Simulation summary

We ran SevenNet-0 (machine-learned potential) on Sc2Sn2O7 in No. 12 and found that its average volume per atom is 14.9 Å³ per atom.
When BaCa2Cu2Ga2 in R-3m is calculated with PBEsol, the enthalpy of formation is -0.25 eV atom⁻¹.
When La3Zn2Sn2 in No. 71 is calculated with r2SCAN, the DOS within ~0.2 eV of EF is 0.714 states/eV per atom.
We ran TM on TlInSn2Bi2 in No. 8 (remark: doubtful: it includes the strain energy of another functional's geometry) and found that its ΔE relative to the Pm configuration is -1.363 meV atom⁻¹.
When BaOsFeO6 in P-31m is calculated with HSE06, the largest local magnetic moment (spin contribution) is 2.824 μB.
We ran RPA@r2SCAN on InSbS3 in No. 156 and found that its enthalpy of formation is -0.54 eV atom⁻¹.
We ran EAM (force field) on CoAg5Al in No. 107 and found that its stiffness matrix element C44 is 49.91 GPa, its Voigt-Reuss-Hill Poisson ratio ν_VRH is 0.352, its vL (polycrystal) is 4.175 km s⁻¹, its transverse sound velocity vt of the polycrystalline aggregate is 1.995 km s⁻¹ and its Debye temperature from elastic wave velocities is 264.2 K.
We ran HSE06 on V5Pb in Cmmm (remark: without LO-TO splitting) and found that its highest-frequency Γ mode without LO–TO splitting is 326 cm⁻¹.
We ran MS2 on TiCoGe in No. 189 (under an applied pressure of 5 GPa) and found that its DOS within ~0.2 eV of EF is 0.486 states/eV per atom, its spin polarization near the Fermi level is 8.89 % and its largest local magnetic moment (spin contribution) is 0.865 μB.
We ran r2SCAN on BaAl2ZrO6 in No. 14 ((001) plane strained biaxially by +2.4%, remaining dimensions unchanged) and found that its mean nearest-neighbour (NN) spacing is 1.889 Å, its smallest first-neighbour distance of zirconium is 2.020 Å and its largest Zr–ligand distance in the first coordination shell is 2.345 Å.
When CaFeF5 in No. 71 is calculated with PBEsol+DMFT, the highest long-lived on-site d-electron moment in the paramagnetic (PM) phase is 4.799 μB and the largest instantaneous d-shell magnetic moment is 4.818 μB.
We ran r2SCAN+rVV10 on V7Cr in No. 139 and found that its DOS within ~0.2 eV of EF is 1.516 states/eV per atom.